DFT results

Within DFT (PBEsol), Ga₃Al₂N₅ [Imm2] (remark: doubtful) is found to have a directionally averaged hole effective mass (harmonic mean) of 0.500 m₀.
Within r2SCAN+D4, KBiO₂ [P4mm] (remark: doubtful) is found to have a directionally averaged hole effective mass (harmonic mean) of 1.428 m₀.
Within revPBE, aluminum nitride (uniaxially strained by +0.8% along [0001]) is found to have a directionally averaged hole effective mass (harmonic mean) of 0.699 m₀.
Within DFT-LDA, MgZnO2 [P3m1] (-1.5% biaxial strain in the (0001) plane) is found to have a directionally averaged hole effective mass (harmonic mean) of 0.985 m₀, a strain energy Es of 3.713 meV/atom and an average in-plane normal stress (+ tensile, − compressive) of -3.364 GPa.
Within r2SCAN meta-GGA, Sc₄Al₃N₇ [C2/m] is found to have a directionally averaged hole effective mass (harmonic mean) of 0.444 m₀.
aluminium tantalate [C2/m] (-1% isotropic strain within the (001) plane) was studied in DFT (PBE), where its directionally averaged hole effective mass (harmonic mean) equals 2.586 m₀.
Within r2SCAN+rVV10, ZnGeO₂ [P4mm] (at the lattice parameters of SnGeO₂) (remark: doubtful) is found to have a directionally averaged hole effective mass (harmonic mean) of 0.975 m₀.
Within DFT (PBEsol), GeSi₃ [P3m1] (pressurized to 1 GPa) (remark: doubtful: the gap is so narrow that the bands may be inverted) is found to have a directionally averaged hole effective mass (harmonic mean) of 0.205 m₀.
Within DFT (PBEsol), La₂ScAlO₆ [R-3] (-0.8% isotropic strain within the (0001) plane) (remark: doubtful) is found to have a directionally averaged hole effective mass (harmonic mean) of 1.032 m₀.
Within DFT (PBE), BaPbSn₂O₆ [I-42m] (+3% isotropic strain within the (001) plane) (remark: doubtful) is found to have a directionally averaged hole effective mass (harmonic mean) of 1.554 m₀.
MgCdS2 [R-3m] (-2.4% uniaxial strain along [11-20]) was studied in PBE+SOC, where its directionally averaged hole effective mass (harmonic mean) equals 0.722 m₀.
Cd3HgS2Se2 [Pmm2] was studied in mBJ+SOC, where its directionally averaged hole effective mass (harmonic mean) equals 0.419 m₀.
Within r2SCAN meta-GGA, Li₂NbBiO₆ [R3] (-1.5% isotropic strain within the (0001) plane) (remark: doubtful) is found to have a directionally averaged hole effective mass (harmonic mean) of 1.810 m₀.
SrCd₂F₆ [P-3m1] was studied in DFT (PBEsol) (remark: doubtful), where its directionally averaged hole effective mass (harmonic mean) equals 4.290 m₀.
Within r2SCAN meta-GGA, anduoite (ruthenium diarsenide) (uniaxially strained by -1.5% along [010]) is found to have a directionally averaged hole effective mass (harmonic mean) of 0.212 m₀, a strain energy Es of 4.471 meV/atom and an applied uniaxial stress (σ > 0 for tension) of -5.715 GPa.
Within DFT (PBE), AsFeO₃ [R3m] (+2.25% shear, axes [1-100] and [0001]) is found to have a directionally averaged hole effective mass (harmonic mean) of 1.400 m₀, a largest local magnetic moment (spin contribution) of 3.759 μB, a strain energy Es of 0.188 meV/atom and a τ of 0.191 GPa.